First-principles data

As on the S site in SiSSe (space group #2) (on 1 of 12 sublattice sites) was studied in r2SCAN+rVV10 (remark: doubtful: it includes the strain energy of another functional's geometry), where its substitution energy equals 2.13 eV.
Within r2SCAN, Cr on the Al site in D03 Cu₃Al (on 1 of 8 sublattice sites) (remark: doubtful) is found to have a substitution energy of 1.44 eV.
Cd on the Mn site in MnBiO₄ (space group #65) (on 1 of 4 sublattice sites) was studied in PBEsol, where its substitution energy equals 2.52 eV.
Hg on the Ga site (site 2 of 2) in Ga₂Al₃BN₆ (space group #146) (on 1 of 8 sublattice sites) was studied in r2SCAN, where its substitution energy equals 5.49 eV.
Within revTPSS, Pb on the Ga site in CoGaSn (space group #216) (on 1 of 8 sublattice sites) (remark: doubtful: it includes the strain energy of another functional's geometry) is found to have a substitution energy of 1.29 eV.
Within HSE06+D3(BJ), Ti substituting for Zr in Hf2ZrS4Se2 (space group P1) (1 in 4) is found to have a substitution energy of 0.98 eV.
Within rVV10, Sb substituting for S (next to 3 Mo) in TaMoSSe3 (space group P3m1) (1 in 6) is found to have a substitution energy of 2.13 eV.
Within PBEsol, Co on the Cu site (next to 4 Cu, 2 Ge and 6 Zn) in Cu₆Zn₅Ge (space group #10) (on 1 of 12 sublattice sites) (remark: doubtful: it relaxed to a cell whose proportions differ from the given one's by over 8%) is found to have a substitution energy of -0.02 eV.